[B3LYP-D4/C-PCM with no outer waters] aqueous [VO(SO4)(H2O)4], distorted octahedral, doublet, ligand bound by 1 sulfuryl O; ligand, in any protonation state: sulfate: bond length from V to the ligand's sulfuryl O = 1.957 Å, bond length from V to oxo = 1.584 Å, shortest bond length from V to water = 2.040 Å, longest bond length from V to water = 2.256 Å